compound	symmetry	system	measured	method	remark	result
CuNaCs₂SiTe₄	P2₁2₁2₁	temperature: 300	-	Boltzmann equation in PET-MAD, on a structure that the potential relaxed and DFT didn't	-	MLIP-predicted mean relative line width of the phonon modes at 300 K from the Peierls-Boltzmann equation 25.37 %
Sc₁₅Sb₁₇S₄₈	P1	-	-	DFT-r2SCAN	-	atomic volume 23 Å³ per atom
realgar (As4S4)	P21/c	-	-	r2SCAN+rVV10	-	modulus of elasticity in shear 7 GPa; Young's modulus (Y) 19 GPa
Ce3MnC3	Cmcm	-	-	DFT-r2SCAN	-	modulus of elasticity in shear 57 GPa; Young's modulus (Y) 144 GPa
AlScLi₂S₄	C2	-	-	DFT-r2SCAN	-	high-frequency dielectric constant 5.94; lowest optical phonon frequency at Γ 122 cm^-1; highest Γ-point phonon frequency including LO–TO splitting 473 cm^-1; mean wavenumber of the polar vibrational modes 186 cm^-1
Al2O3	Cmc21	temperature: 300	Al2O3 (sapphire, R-3c): thermal conductivity 35 W/(m K) (single crystal, along c, 311 K, high vacuum apparatus)	DFT-HSE06	-	lattice thermal cond. κ_latt ∥ c (T = 300 K, HSE06, Boltzmann eq.) 37.37 W/(m·K)
Sb₂Te₂S	R-3m	-	-	DFT-HSE06	-	calculated bandgap energy 0.5 eV
YScGaSbO7	Imma	-	-	DFT-r2SCAN	-	E_form -2.8 eV atom⁻¹
RhPt₃NaCs₂Te₆	R-3m	carriers: holes	-	PBEsol, with HSE06's band energies	not converged	μp along the axis of maximum hole mobility, from full matrix elements 110 cm²/Vs; basal-plane hole mobility (tetragonal, trigonal or hexagonal crystal) 110 cm²/Vs; μh along c (tetragonal, trigonal or hexagonal) 45 cm²/Vs; hole weighted mobility μw (mobility × DOS mass^(3/2)) 200 cm²/Vs; momentum scattering time of holes 30 fs
WZn₃N₄	P-43m	-	-	DFT-r2SCAN	-	bulk elastic modulus 164 GPa
Ac3C4	Cmmm	-	-	DFT-r2SCAN	-	highest Γ-point phonon frequency without LO–TO splitting 1106 cm^-1; lowest optical phonon frequency 79 cm^-1; phonon ω_rms 492 cm^-1
SnMg₂Se₄	Cmmm	-	-	r2SCAN+rVV10	-	calculated density 4.92 g cm⁻³; signed distance to the hull of all other phases (positive above) 4 meV/atom; cohesive energy (E_coh) 3.57 eV atom⁻¹
Ti₂N₂F	C2/c	-	-	DFT-r2SCAN	-	E_form -2.1 eV atom⁻¹
InK₃Sb₂	Ibam	-	-	r2SCAN+rVV10	-	E_form -0.6 eV atom⁻¹
CaSnN2	Pca21	-	-	r2SCAN+rVV10	-	bulk elastic modulus 81 GPa
Mn₃WB₄	Pm	-	-	DFT-r2SCAN	-	atomic volume 9 Å³ per atom
Si16BC14N	P-42m	(001) surface	-	DFT-r2SCAN	may be polar	surface energy γ 2.6 J/m²
TiPdPb	F-43m	temperature: 300	-	DFT-HSE06	-	lattice thermal cond. κ_latt ∥ c (T = 300 K, HSE06, Boltzmann eq.) 10.05 W/(m·K)
Zn₂CdBeP₄	P2₁	-	-	HSE06, on the structure from r2SCAN	-	electronic contribution to the relative permittivity at the HSE06 level 12.29
Ga₂InSe₄	Cc	-	-	DFT-r2SCAN	-	E_form -0.7 eV atom⁻¹
VSc₂B₄N	R-3m	-	-	DFT-r2SCAN	-	bulk elastic modulus 228 GPa
In₃Y₃Sb₂O₁₄	C2/m	-	-	DFT-HSE06	-	calculated bandgap energy 3.7 eV
Bi₃InCuPt₄	P-6m2	-	-	DFT-r2SCAN	-	atomic volume 21 Å³ per atom
CaAu2O6	P-31m	-	-	DFT-r2SCAN	-	net magnetization 0.0 μB/atom